First-principles data

- tetragonal Ce2PdIn8 (No. 123), external pressure of 4 GPa: PET-OMat-S (machine-learned potential) volume 23.6 Å³/atom
- tetragonal Ti2FePt (No. 123): PBEsol density of states within about 0.2 eV of the Fermi level 0.913 states/eV per atom, mean Fermi velocity 2.732 10⁵ m/s, shear modulus (Hill average) 54.25 GPa, Young's modulus (Hill average) 149.8 GPa, elastic constant C11 359.0 GPa, elastic constant C12 108.2 GPa
- cubic Co3GaC (No. 221): HSEsol+SOC (remark: doubtful: the average over energy may be far from the value at the Fermi level itself, and can even change the other way) density of states within about 0.2 eV of the Fermi level 0.173 states/eV per atom
- Li3SeH (Pm-3m): SG4 volume 11.8 Å³/atom
- monoclinic AlGaSe2 (No. 8): HSE06+D3 computed smallest direct gap 2.399 eV, hole mass (harmonic mean over directions) 0.456 m_e
- monoclinic LaYFe2CSi2 (No. 8), uniaxial [010] strain of -2.4%: HSE06 computed band gap 0.00 eV
- tetragonal Sn2Hg2ZnSe5 (No. 119): PET-MAD-S 1.6 (machine-learned potential) energy of formation -0.27 eV/atom
- trigonal Ti3Se2Te4 (No. 164): r2SCAN+D3(BJ) bulk modulus 34 GPa
- MgZn4SSe4 (R3m), +0.75% biaxial strain in the (10-10) plane: vdW-DF2 computed smallest direct gap 1.205 eV
- orthorhombic Pb2CdSnTe4 (No. 66), uniaxial [100] strain of +0.8%: r2SCAN volume 32.6 Å³/atom
- CoPd5 (Cmmm), at 7.5 GPa: r2SCAN-L net moment 0.62 μB/atom
- rhombohedral TaZrCN (No. 166), with the lattice vectors of TaNbCN: AM05 density of states within about 0.2 eV of the Fermi level 0.269 states/eV per atom
- monoclinic In2AlPAs2 (No. 6), with the lattice vectors of In2GaPAs2: HSE06 computed band gap 1.23 eV
- orthorhombic Ag2SbGaSe4 (No. 39): PBEsol volume 27.1 Å³/atom
- rhombohedral Mg2LaTaO6 (No. 148): PBEsol shear modulus (Hill average) 79.14 GPa, Young's modulus (Hill average) 203.3 GPa, elastic constant C11 275.0 GPa, elastic constant C12 113.8 GPa, elastic constant C13 93.41 GPa
- orthorhombic Y4SiPTe2 (No. 74): LDA computed band gap 0.00 eV